DFT results

Formula, Space group, Method, Bulk modulus K [GPa]
CsNdTe₂, R3̄m, r2SCAN+rVV10, 29
Cu₂MgSe₂, R3̄m, r²SCAN, 76
ScNi₃Al₉, R32, r²SCAN, 117
CuCoIrS4, Imma, r²SCAN, 124
ordered SrSn₁.₅Ge₀.₅, Pmm2, r²SCAN, 37
Sr₂Sn, Pnma, r²SCAN, 27
BiThTe, P4/nmm, r2SCAN+rVV10, 73
LaCuF6, R-3, r²SCAN, 22
La2MnNi4Ge3, P-4m2, r²SCAN, 115
scandium thiophosphate, P1̄, r2SCAN+rVV10, 24
Ti₅TaC₃, C2/m, r²SCAN, 207
MgAg₃Zn₄, Immm, r²SCAN, 92